compound	system	functional	remark	result
amorphous In-Ga-Zn oxide (In:Ga:Zn = 1:4:1)	Ga atom (bonded to 5 O; 3.42 Å from the defect) at an O vacancy (charge +2; the missing O was bonded to 2 Ga and 1 Zn; nearest metals Ga at 1.9 Å, Zn at 2.1 Å, Ga at 2.6 Å, Ga at 3.4 Å and Ga at 3.4 Å)	LAK on r2SCAN geometries	such values missed their lab check; a learned potential made the glass; includes a lasting rearrangement of the glass	⁷¹Ga quadrupole coupling C_Q (eQV_zz/h) -10.7 MHz
amorphous indium gallium oxide with an atomic In:Ga ratio of 1:5	Ga atom (bonded to 4 O; 3.91 Å from the defect) (the lower in coupling of 2 such) at an O vacancy (charge +2; the missing O was bonded to 3 Ga; nearest metals Ga at 1.9 Å, Ga at 1.9 Å, Ga at 2.0 Å, Ga at 3.5 Å and Ga at 3.6 Å)	r²SCAN	such values missed their lab check; a learned potential made the glass	⁷¹Ga quadrupole coupling C_Q (eQV_zz/h) -15.8 MHz; EFG asymmetry parameter η 0.71
amorphous gallium zinc oxide with an atomic Ga:Zn ratio of 5:1	Ga atom (with a share of the trapped electrons; neighbours O at 1.85, 1.91 and 1.97 Å; nearest metal Ga at 2.40 Å; 1.56 Å from the defect) at an O vacancy with one H 2.2 Å away (charge -1; as H on metal; the missing O was bonded to 2 Ga and 1 Zn; the metals nearest to the vacant site are Ga at 1.4 Å, Ga at 1.6 Å, Zn at 2.4 Å, Ga at 2.7 Å and Zn at 3.1 Å)	LAK on r2SCAN geometries	such values missed their lab check; a learned potential made the glass; metals trap two of the electrons	⁷¹Ga quadrupole coupling C_Q (eQV_zz/h) -27.8 MHz; EFG asymmetry parameter η 0.42